Calculated properties

| Formula | Method | Remark | Energy change upon incorporation by exchange with a surface atom [eV] |
|---|---|---|---|
| single Mo adatom on one pseudomorphic layer of Cu grown on Ir(111) | r2SCAN+rVV10 | the adatom is metastable, as it's lower once it enters or rearranges the surface; it's partly embedded in the top layer; the added element's arrangement is assumed | -1.372 |